DFT results

| Compound | Space group | System | Functional | Remark | Result |
|---|---|---|---|---|---|
| OH⁻-mediated Ga–P bond scission in the GaP model cluster Ga(OH)2(H2O)-PH2 in water | - | 1 further explicit water, etchant at 1 mol/L, hydrolysis | DLPNO-CCSD(T)/CBS//B3LYP-D4 plus ωB97M-V/SMD solvation | this method missed its lab check; the metal has fewer neighbors than in many solids, so may react far more easily than its film; the metal may hold too few waters; with so few waters the separated reactants lie too high, so the etchant seems too reactive; ωB97M-V's barriers on metals are below measured ones | Gibbs energy barrier at 25 °C (largest rise from the reactants or any minimum reached first) 105.3 kJ/mol; log10 of the Eyring rate per bond in s⁻¹ (25 °C, 1 mol/L of etchant) -5.7 |
| W (110), bare | - | tricarbonyl(trimethylenemethane)ruthenium adsorbed on a full inhibitor layer of (dimethylamino)trimethylsilane (bound by SiMe3(NMe2) → SiC5H14N* + ½ H2; 2.0 per nm²), 1.48 nm² cell | r²SCAN+rVV10 | it binds more strongly between the inhibitors | shortest distance from the molecule's C to an inhibitor's H 2.61 Å; height of the precursor's Ru above the undisturbed layer's top heavy atom 1.8 Å; net Bader charge of the adsorbed molecule -0.03 e |
| gaseous WO2F2 | - | name: difluorodioxotungsten | ωB97X-D3(BJ) | - | W-O distance (center to ligand) 1.690 Å; W-F distance (center to ligand) 1.854 Å; F-W-F angle 112 degrees; F-W-O angle 109 degrees; O-W-O angle 107 degrees |
| BHCl* → BH* + Cl* on Mo(110) | - | - | rev-vdW-DF2 | - | B-Cl distance in the transition state (breaking bond) 2.16 Å; magnitude of the transition state's imaginary frequency (rigid slab) 221 cm-1; net Bader charge on the adsorbate in the transition state -0.94 e; zero-point correction to the forward barrier -0.03 eV |
| RuAl | Pm-3m | free-standing 0.8 nm diameter [110] nanowire, 16 atoms per repeat, as Al8Ru8 | r2SCAN | magnetic here, unlike the bulk, perhaps spuriously | density of states at the Fermi level 0.351 states/(eV atom) |
| (La, Sc) co-substituted perovskite SrTiO3 (2 La on Sr sites and 2 Sc on Ti sites per 8 formula units) | - | one quasi-random cell, stress-free, space group Cc, pseudocubic axes a ≤ b ≤ c | PBEsol on r²SCAN+rVV10 geometries | not checked against measurements | mean Born effective charge of Ti along a 6.34 e; mean Born effective charge of Ti along b 6.34 e; mean Born effective charge of Ti along c 6.41 e; mean Born effective charge of Sc along a 4.74 e; mean Born effective charge of Sc along b 4.74 e; mean Born effective charge of Sc along c 4.36 e |
| OH-terminated amorphous SiO2 (4.1 OH nm⁻²) | - | band of the scissor of CH2 bonded to C and Si (one mode per cell) at the reacting site after the step O-H* + Si(nPr)Cl3 → O-Si(nPr)Cl2* + HCl, 1.5 nm² cell | rev-vdW-DF2 | not checked against measurements; one small patch, and a learned potential made the glass; the product may have lower forms | infrared intensity (per cell, field normal to the surface) 0.0 km/mol |
| TiO2 anatase | - | (100) film at +0.5% biaxial strain, space group Imma | DD-PBE0 on r²SCAN+rVV10 geometries | not checked against measurements | calculated band gap 3.51 eV |
| MnP-type iridium monosilicide | Pnma | - | PBEsol | not checked against measurements; the phonons aren't converged; the lattice has imaginary phonons at 295 K in one or more functionals | product ρλ of resistivity and mean free path (constant mean free path, along a) 66.7 ×10⁻¹⁶ Ω m²; product ρλ of resistivity and mean free path (constant mean free path, along b) 8.27 ×10⁻¹⁶ Ω m²; product ρλ of resistivity and mean free path (constant mean free path, along c) 24.8 ×10⁻¹⁶ Ω m²; product ρλ of resistivity and mean free path (constant mean free path, averaged over directions) 17.0 ×10⁻¹⁶ Ω m² |
| substrate-free HfO2 film 5 cation layers thick, cut parallel to the (-111) plane of the monoclinic P21/c crystal | - | in-plane lattice relaxed, with areas as cut, bare | one-shot HSE06 on r²SCAN+rVV10 orbitals and geometries | not checked against measurements; the k-mesh can miss a band edge | ionisation energy (mean of both faces) 7.65 eV; electron affinity (mean of both faces) 2.25 eV; calculated band gap (counting any surface states) 5.40 eV |
| amorphous Si3N4 surface with 4.3 NH2 nm⁻² and 4.3 NH nm⁻² | - | reaction Mo(CO)6 → Mo(CO)5* + CO at a full inhibitor layer of CF3COOH (bound by CF3COOH + NH2* → C2O2F3* + NH3; 3.4 per nm²), 1.16 nm² cell | rev-vdW-DF2//r²SCAN+rVV10 | not checked against measurements; its edge-sharing tetrahedra may be unusually reactive; one patch of a glass that a learned potential made; the slab has a lower form | reaction energy (from the separated reactants to the adsorbed products) 1.29 eV; reaction energy (from the separated reactants to the separated products) 1.40 eV |
| orthorhombic Ca3Au | Pnma | r2SCAN structure, axes c < a < b | PBEsol + Boltzmann transport with a constant mean free path | the same calculation in r2SCAN missed its lab check; a component's sign depends on the scattering that is assumed | ordinary weak-field Hall coefficient at 295 K (negative if electron-like) (field along a) 3.35 ×10⁻¹⁰ m³/C; ordinary weak-field Hall coefficient at 295 K (negative if electron-like) (field along b) 0.212 ×10⁻¹⁰ m³/C; ordinary weak-field Hall coefficient at 295 K (negative if electron-like) (field along c) 0.887 ×10⁻¹⁰ m³/C; ordinary weak-field Hall coefficient at 295 K (negative if electron-like) (averaged over directions) 1.48 ×10⁻¹⁰ m³/C |
| gaseous RhH2Cp(CO) | - | - | ωB97X-D3(BJ) | - | dipole moment 2.27 D |
| Br atom transfer from adsorbed SiBrI3 to the Si-terminated TaSi2(10-12) surface, leaving SiI3* | - | - | RPBE//rev-vdW-DF2 | further bonds break past the saddle | energy of the transition state relative to the gas-phase reactant 0.49 eV |
| In-Ga-Zn oxide (amorphous, 1:1:4 metal atomic ratio) | - | O atom (neighbours Zn at 1.97 Å (which has 4 O), Zn at 1.99 Å (4 O), Zn at 2.01 Å (4 O), Zn at 2.03 Å (4 O)), defect-free, quenched sample 3, 1 eV broadening, energy scale calibrated to ZnO's measured peak | r²SCAN with half a core hole | such values missed their lab check; a learned potential made the glass | onset of the O K-edge absorption (where the cross-section reaches 0.25 Mb) 531.79 eV; centroid of the O K-edge absorption (over 528 to 548 eV) 538.82 eV; peak energy of the O K-edge absorption (1st of 2 peaks) 537.2 eV; peak energy of the O K-edge absorption (2nd of 2 peaks) 545.0 eV |
| amorphous Al2O3 with 7.2 OH per nm² | - | tricarbonyl(trimethylenemethane)ruthenium adsorbed on a full inhibitor layer of bis(dimethylamino)dimethylsilane (bound by SiMe2(NMe2)2 + H* → SiC4H12N* + C2H7N; 1.8 per nm²), less one molecule per cell,, 1.11 nm² cell | rev-vdW-DF2//r²SCAN+rVV10 | not checked against measurements; one patch of a glass that a learned potential made; the slab has a lower form | molecular adsorption energy (negative if bound) -0.68 eV |